Computed values

Calculations on Li2NdPmSe4 (P2/m, #10) with DFT (r2SCAN) yield an energy separation between the two highest valence bands of 0.15 eV. Calculations on RbPbAsO4 (P2_1/m, #11) with DFT (r2SCAN) yield an energy separation between the two highest valence bands of 0.00 eV. Calculations on C8H8N2O2 (P-1, #2) with r2SCAN+rVV10 yield an energy separation between the two highest valence bands of 0.01 eV. Calculations on Na3TbAc2S6 (C2/m) with r2SCAN+rVV10 yield an energy separation between the two highest valence bands of 0.03 eV. With DFT (r2SCAN), we obtain for KN5 (Pnma, #62) an energy separation between the two highest valence bands of 0.00 eV. Calculations on RbInP2Se7 (C2, #5) with r2SCAN+rVV10 yield an energy separation between the two highest valence bands of 0.27 eV. Calculations on RbTl(SeH)2 (I4/m) with r2SCAN+rVV10 yield an energy separation between the two highest valence bands of 0.17 eV. With r2SCAN+rVV10, we obtain for C15H18Cl2S2 (C2/c) an energy separation between the two highest valence bands of 0.00 eV. Calculations on Cu2HgO (I4_1/amd, #141) with DFT (r2SCAN) yield an energy separation between the two highest valence bands of 0.00 eV. With r2SCAN+rVV10, we obtain for C16H18FNO2 (C2, #5) an energy separation between the two highest valence bands of 0.09 eV. Calculations on CaBiO3 (R3, #146) with DFT (r2SCAN) yield an energy separation between the two highest valence bands of 1.15 eV. Calculations on Fr3GaO3 (C2/m, #12) with r2SCAN+rVV10 yield an energy separation between the two highest valence bands of 0.00 eV. With r2SCAN+rVV10, we obtain for K3Ag3As2 (R-3m, #166) an energy separation between the two highest valence bands of 0.00 eV. With DFT (r2SCAN), we obtain for Ba3SiO5 (I4/mcm, #140) an energy separation between the two highest valence bands of 0.00 eV. Calculations on Ca5As4P4 (C2/m) with DFT (r2SCAN) yield an energy separation between the two highest valence bands of 0.24 eV. With r2SCAN+rVV10, we obtain for Cs2Hg2PdCl8 (C2/m, #12) an energy separation between the two highest valence bands of 0.00 eV. Calculations on Rb2Li4BiSb (Pmm2, #25) with r2SCAN+rVV10 yield an energy separation between the two highest valence bands of 0.45 eV. Calculations on Ga7Se10 (R32, #155) with r2SCAN+rVV10 yield an energy separation between the two highest valence bands of 0.04 eV. Calculations on Sr2HfS4 (Pbam, #55) with r2SCAN+rVV10 yield an energy separation between the two highest valence bands of 0.28 eV. Calculations on C20H26N10O14 (P-1, #2) with r2SCAN+rVV10 yield an energy separation between the two highest valence bands of 0.13 eV. Calculations on LaTaON2 (P2_1/c, #14) with DFT (r2SCAN) yield an energy separation between the two highest valence bands of 0.00 eV. With r2SCAN+rVV10, we obtain for CdI2-type MgI2 (P-3m1, #164) an energy separation between the two highest valence bands of 0.00 eV. Calculations on Cs3TlBr4 (P2/c, #13) with r2SCAN+rVV10 yield an energy separation between the two highest valence bands of 0.00 eV. With DFT (r2SCAN), we obtain for Li2U3V2O15 (I41/amd) an energy separation between the two highest valence bands of 0.00 eV. With DFT (r2SCAN), we obtain for Zr2TiSnO8 (P2, #3) an energy separation between the two highest valence bands of 0.08 eV. With r2SCAN+rVV10, we obtain for RbLiCdS2 (C2/m, #12) an energy separation between the two highest valence bands of 0.00 eV. Calculations on KCuThS3 (Cmcm) with DFT (r2SCAN) yield an energy separation between the two highest valence bands of 0.00 eV. With r2SCAN+rVV10, we obtain for ordered Rb0.5Li0.5AcS2 (Cmcm, #63) an energy separation between the two highest valence bands of 0.00 eV. Calculations on K2Sc2ZrS6 (C2/m, #12) with r2SCAN+rVV10 yield an energy separation between the two highest valence bands of 0.00 eV. With r2SCAN+rVV10, we obtain for C13H16O2 (P21) an energy separation between the two highest valence bands of 0.00 eV. Calculations on Sr4Bi2O9 (P2_1/c, #14) with DFT (r2SCAN) yield an energy separation between the two highest valence bands of 0.00 eV. With DFT (r2SCAN), we obtain for BaHgO2 (P6_322, #182) an energy separation between the two highest valence bands of 0.00 eV.